Computed values

With SevenNet-0 (machine-learned potential), we obtain for an orthorhombic Si2CGe(100) slab (Pmn21, No. 31) (4.9 Å slab) an E_surf of 0.84 J/m². Calculations on an alpha-LiFeO2-type LiInO2(110) slab (4.6 Å slab) with DFT (r2SCAN) yield an E_surf of 1.77 J/m². Calculations on a rhombohedral ZrTaCN(11-20) slab (R3m, No. 160) (4.8 Å slab) with DFT-PBE yield an E_surf of 2.90 J/m². With DFT-PBEsol, we obtain for a (001) slab of wulfenite (PbMoO4) (I41/a, No. 88) (12.0 Å slab) an E_surf of 0.28 J/m². Calculations on a hexagonal TaSiC2(10-10) slab (P63mc, No. 186) (13.9 Å slab) with DFT-PBE yield an E_surf of 1.49 J/m². With DFT-PBE, we obtain for an orthorhombic TiTaSi2(100) slab (Immm, No. 71) (3.5 Å slab) (remark: doubtful: it includes the strain energy of another functional's geometry) an E_surf of 2.01 J/m². With DFT (r2SCAN), we obtain for a rhombohedral MgCdS2(11-20) slab (R3m, No. 160) (6.1 Å slab) an E_surf of 0.59 J/m². Calculations on a tetragonal TiRuGe(001) slab (P4/nmm, No. 129) (18.2 Å slab) with revPBE yield an E_surf of 0.83 J/m².